DFT results

DFT-r2SCAN predicts that In2GeSiO7 (Cm) has a ΔHf of -2.2 eV atom⁻¹.
DFT (LDA) gives GeSb2S4 (R-3m) (remark: doubtful: it includes the strain energy of another functional's geometry) a ΔHf of -0.1 eV atom⁻¹.
DFT-PBE predicts that Na3SbSe3 (P213) has a ΔHf of -0.8 eV atom⁻¹.
PET-OMat-S (machine-learned potential) predicts that MnFeNi6 (P4/mmm) has a ΔHf of -0.1 eV atom⁻¹.
DFT-PBEsol predicts that In6MoO12 (R-3) has a ΔHf of -1.7 eV atom⁻¹.
SevenNet-l3i5+D3(BJ) (machine-learned potential) predicts that Sc3InAlN5 (Cm) has a ΔHf of -1.5 eV atom⁻¹.
DFT-r2SCAN predicts that CsYGa4H4 (P2/m) (remark: doubtful: it includes the strain energy of another functional's geometry) has a ΔHf of -0.3 eV atom⁻¹.
TPSS predicts that In5P2As3 (R3m) (remark: doubtful: it includes the strain energy of another functional's geometry) has a ΔHf of -0.2 eV atom⁻¹.
DFT-PBE predicts that TaMoCo4 (F-43m) has a ΔHf of -0.1 eV atom⁻¹.
revPBE gives Au3Al2GaSe6 (Cm) a ΔHf of -0.3 eV atom⁻¹.
MACE-MPA-0 (machine-learned potential) gives B1 BeO a ΔHf of -2.4 eV atom⁻¹. When BeO (bromellite, P63mc) is measured, the formation enthalpy is -3.159 eV/atom.
DFT-PBEsol gives Ce2AuO4 (I4/mmm) a ΔHf of -2.4 eV atom⁻¹.